First-principles data

At the DFT (r2SCAN) level, Ba$_{3}$Pd$_{9}$Sn$_{2}$ (Immm) shows an Im ε$_{inter}$ at ħω = 3 eV of 10 and an Im ε$_{inter}$ at ħω = 5 eV of 4.6.

At the DFT (r2SCAN) level, Ba$_{2}$Ag$_{5}$Ga$_{4}$ (C2/m) shows an Im ε$_{inter}$ at ħω = 3 eV of 8.2 and an Im ε$_{inter}$ at ħω = 5 eV of 4.6.

At the DFT (r2SCAN) level, TaV$_{5}$Mo$_{6}$ (Immm) shows an Im ε$_{inter}$ at ħω = 0.5 eV of 62, an Im ε$_{inter}$ at ħω = 0.75 eV of 37, an Im ε$_{inter}$ at ħω = 1 eV of 29, an Im ε$_{inter}$ at ħω = 1.25 eV of 28, an Im ε$_{inter}$ at ħω = 1.5 eV of 29 and an Im ε$_{inter}$ at ħω = 2 eV of 27.

According to DFT (r2SCAN), Ti$_{3}$Zn$_{4}$Ga$_{2}$ (C2/m) has an Im ε$_{inter}$ at ħω = 0.5 eV of 31, an Im ε$_{inter}$ at ħω = 0.75 eV of 32, an Im ε$_{inter}$ at ħω = 1 eV of 35, an Im ε$_{inter}$ at ħω = 1.25 eV of 29, an Im ε$_{inter}$ at ħω = 1.5 eV of 22 and an Im ε$_{inter}$ at ħω = 2 eV of 15.

At the DFT (r2SCAN) level, Mg5Rh2Au (Pbam) shows an Im ε$_{inter}$ at ħω = 0.5 eV of 106, an Im ε$_{inter}$ at ħω = 0.75 eV of 52, an Im ε$_{inter}$ at ħω = 1 eV of 30, an Im ε$_{inter}$ at ħω = 1.25 eV of 19, an Im ε$_{inter}$ at ħω = 1.5 eV of 14 and an Im ε$_{inter}$ at ħω = 2 eV of 14.

At the DFT (r2SCAN) level, NaClF$_{5}$ (Cmcm) shows an Im ε$_{inter}$ at ħω = 3 eV of 0.36 and an Im ε$_{inter}$ at ħω = 5 eV of 4.6.

According to DFT (r2SCAN), Ag$_{2}$AuIn (I4/mmm) has an Im ε$_{inter}$ at ħω = 0.5 eV of 24, an Im ε$_{inter}$ at ħω = 0.75 eV of 58, an Im ε$_{inter}$ at ħω = 1 eV of 24, an Im ε$_{inter}$ at ħω = 1.25 eV of 17, an Im ε$_{inter}$ at ħω = 1.5 eV of 20 and an Im ε$_{inter}$ at ħω = 2 eV of 15.

At the DFT (r2SCAN) level, Mg$_{2}$Al (C2/m) shows an Im ε$_{inter}$ at ħω = 3 eV of 3.8 and an Im ε$_{inter}$ at ħω = 5 eV of 0.85.

At the DFT (r2SCAN) level, Ti$_{2}$MnGa$_{2}$ (P4/mbm) shows an Im ε$_{inter}$ at ħω = 3 eV of 13 and an Im ε$_{inter}$ at ħω = 5 eV of 7.4.

According to DFT (r2SCAN), Lu$_{5}$Si$_{3}$ (P6$_{3}$/mcm) has an Im ε$_{inter}$ at ħω = 0.5 eV of 28, an Im ε$_{inter}$ at ħω = 0.75 eV of 21, an Im ε$_{inter}$ at ħω = 1 eV of 19, an Im ε$_{inter}$ at ħω = 1.25 eV of 20, an Im ε$_{inter}$ at ħω = 1.5 eV of 18 and an Im ε$_{inter}$ at ħω = 2 eV of 22.

At the DFT (r2SCAN) level, Ta$_{2}$WBe$_{2}$ (P4/mbm) shows an Im ε$_{inter}$ at ħω = 3 eV of 17 and an Im ε$_{inter}$ at ħω = 5 eV of 12.

According to DFT (r2SCAN), Sr$_{2}$Pt$_{4}$As$_{3}$ (I-4m2) has an Im ε$_{inter}$ at ħω = 0.5 eV of 24, an Im ε$_{inter}$ at ħω = 0.75 eV of 22, an Im ε$_{inter}$ at ħω = 1 eV of 25, an Im ε$_{inter}$ at ħω = 1.25 eV of 19, an Im ε$_{inter}$ at ħω = 1.5 eV of 16 and an Im ε$_{inter}$ at ħω = 2 eV of 15.

At the DFT (r2SCAN) level, Ca$_{2}$YGa$_{8}$ (Immm) shows an Im ε$_{inter}$ at ħω = 3 eV of 17 and an Im ε$_{inter}$ at ħω = 5 eV of 7.5.

At the DFT (r2SCAN) level, Sr$_{3}$Ru$_{2}$Ge$_{7}$ (Cmmm) shows an Im ε$_{inter}$ at ħω = 0.5 eV of 62, an Im ε$_{inter}$ at ħω = 0.75 eV of 48, an Im ε$_{inter}$ at ħω = 1 eV of 35, an Im ε$_{inter}$ at ħω = 1.25 eV of 28, an Im ε$_{inter}$ at ħω = 1.5 eV of 23 and an Im ε$_{inter}$ at ħω = 2 eV of 13.

According to DFT (r2SCAN), Sc2Zr3Ru2 (C2/m) has an Im ε$_{inter}$ at ħω = 0.5 eV of 78, an Im ε$_{inter}$ at ħω = 0.75 eV of 48, an Im ε$_{inter}$ at ħω = 1 eV of 39, an Im ε$_{inter}$ at ħω = 1.25 eV of 33, an Im ε$_{inter}$ at ħω = 1.5 eV of 27 and an Im ε$_{inter}$ at ħω = 2 eV of 19.

At the DFT (r2SCAN) level, La3Zn2Al9 (Immm) shows an Im ε$_{inter}$ at ħω = 0.5 eV of 88, an Im ε$_{inter}$ at ħω = 0.75 eV of 53, an Im ε$_{inter}$ at ħω = 1 eV of 47, an Im ε$_{inter}$ at ħω = 1.25 eV of 41, an Im ε$_{inter}$ at ħω = 1.5 eV of 33 and an Im ε$_{inter}$ at ħω = 2 eV of 28.

At the DFT (r2SCAN) level, BaSrAg3 (Cmcm) shows an Im ε$_{inter}$ at ħω = 3 eV of 4.1 and an Im ε$_{inter}$ at ħω = 5 eV of 3.0.

At the DFT (r2SCAN) level, ZrFeCo (Imma) shows an Im ε$_{inter}$ at ħω = 3 eV of 19 and an Im ε$_{inter}$ at ħω = 5 eV of 8.6.

According to DFT (r2SCAN), Nb$_{2}$WFe (P4/mmm) has an Im ε$_{inter}$ at ħω = 0.5 eV of 61, an Im ε$_{inter}$ at ħω = 0.75 eV of 41, an Im ε$_{inter}$ at ħω = 1 eV of 38, an Im ε$_{inter}$ at ħω = 1.25 eV of 35, an Im ε$_{inter}$ at ħω = 1.5 eV of 27 and an Im ε$_{inter}$ at ħω = 2 eV of 29.

At the DFT (r2SCAN) level, MgRuSb (Pnma) shows an Im ε$_{inter}$ at ħω = 0.5 eV of 32, an Im ε$_{inter}$ at ħω = 0.75 eV of 17, an Im ε$_{inter}$ at ħω = 1 eV of 18, an Im ε$_{inter}$ at ħω = 1.25 eV of 24, an Im ε$_{inter}$ at ħω = 1.5 eV of 23 and an Im ε$_{inter}$ at ħω = 2 eV of 15.

According to DFT (r2SCAN), Sc4Ir2Ag (R-3m) has an Im ε$_{inter}$ at ħω = 3 eV of 12 and an Im ε$_{inter}$ at ħω = 5 eV of 9.8.

According to DFT (r2SCAN), PdPt$_{2}$B (Imma) has an Im ε$_{inter}$ at ħω = 0.5 eV of 58, an Im ε$_{inter}$ at ħω = 0.75 eV of 39, an Im ε$_{inter}$ at ħω = 1 eV of 35, an Im ε$_{inter}$ at ħω = 1.25 eV of 29, an Im ε$_{inter}$ at ħω = 1.5 eV of 26 and an Im ε$_{inter}$ at ħω = 2 eV of 19.

According to DFT (r2SCAN), SrPd$_{2}$GaSb (P4/nmm) has an Im ε$_{inter}$ at ħω = 0.5 eV of 49, an Im ε$_{inter}$ at ħω = 0.75 eV of 48, an Im ε$_{inter}$ at ħω = 1 eV of 31, an Im ε$_{inter}$ at ħω = 1.25 eV of 20, an Im ε$_{inter}$ at ħω = 1.5 eV of 16 and an Im ε$_{inter}$ at ħω = 2 eV of 9.1.

According to DFT (r2SCAN), Ba3Mg7In2 (P2/m) has an Im ε$_{inter}$ at ħω = 0.5 eV of 54, an Im ε$_{inter}$ at ħω = 0.75 eV of 42, an Im ε$_{inter}$ at ħω = 1 eV of 31, an Im ε$_{inter}$ at ħω = 1.25 eV of 24, an Im ε$_{inter}$ at ħω = 1.5 eV of 19 and an Im ε$_{inter}$ at ħω = 2 eV of 15.